Calculated properties

lead zirconate titanate 50/50 (P4/mmm) by AM05 → calculated band gap 1.67 eV
SiGe (P6̄m2) by GW (G0W0@PBE) → calculated band gap 0.86 eV [measured: Si0.5Ge0.5 (alloy, amorphous): optical gap 1.43 eV (film, hydrogenated a-Si,Ge:H, about 50 at.% Ge, magnetron sputtered, Tauc plot)]
diantimony tritelluride, sheet, in-plane εxx = εyy = +6% by PBEsol+D3(BJ) → electron affinity 5.24 eV
Mo₃W₅ (P2), P = 16 GPa by PBEsol → calculated band gap 0.00 eV
SnGeSi₁₄ (P4̄2m) by PET-OMAD-S (machine-learned potential) → bulk modulus 82 GPa
ZrHfSrBaO₆ (F4̄3m), lattice fixed to that of BaSrHfTiO₆ by PBE → mean electron mass 0.47 electron masses
boron nitride, sheet by PBE0@PBE → ionization potential 7.00 eV
TiV2NbO8 (Pm), +2% biaxial strain in the (010) plane by PBEsol → longest distance from V to its first shell of neighbours 1.978 Å, strain normal to the (010) plane -1.323 %